Simulation summary

CH3NCH2 adsorbed on Al-terminated NiAl(100)
functional: optB88-vdW//rev-vdW-DF2
remark: the same calculation in rev-vdW-DF2 missed its lab check on binding energies
harmonic ΔG_ads at 200 °C, 10 Pa: -1.40 eV
harmonic ΔG_ads at 300 °C, 10 Pa: -1.12 eV
harmonic ΔG_ads at 400 °C, 10 Pa: -0.84 eV

Al(N(CH3)2)2(hfac) adsorbed on Al/Cu-terminated η2-CuAl(001) (axes b < c < a), hfac: hexafluoroacetylacetonate
functional: r²SCAN+rVV10//rev-vdW-DF2
remark: the same calculation in rev-vdW-DF2 missed its lab check on binding energies
harmonic ΔG_ads at 200 °C, 10 Pa: -2.42 eV
harmonic ΔG_ads at 300 °C, 10 Pa: -2.06 eV
harmonic ΔG_ads at 400 °C, 10 Pa: -1.71 eV

Al(C2H5)2(CH3O) on aluminum-terminated D0₂₃-structured ZrAl3(110)
functional: rev-vdW-DF2
remark: this method missed its lab check on binding energies; some starts fell apart, so it may be short-lived
harmonic ΔG_ads at 200 °C, 10 Pa: -0.60 eV
harmonic ΔG_ads at 300 °C, 10 Pa: -0.31 eV
harmonic ΔG_ads at 400 °C, 10 Pa: -0.01 eV

CO/Ni2Al3(10-11) (Al-terminated)
functional: RPBE//rev-vdW-DF2
remark: the same calculation in rev-vdW-DF2 missed its lab check on binding energies
harmonic ΔG_ads at 200 °C, 10 Pa: 0.47 eV
harmonic ΔG_ads at 300 °C, 10 Pa: 0.72 eV
harmonic ΔG_ads at 400 °C, 10 Pa: 0.97 eV

RuF4 adsorbed on Al/Ru-terminated RuAl(110)
functional: rev-vdW-DF2
remark: this method missed its lab check on binding energies; some starts fell apart, so it may be short-lived
harmonic ΔG_ads at 200 °C, 10 Pa: -3.76 eV
harmonic ΔG_ads at 300 °C, 10 Pa: -3.46 eV
harmonic ΔG_ads at 400 °C, 10 Pa: -3.16 eV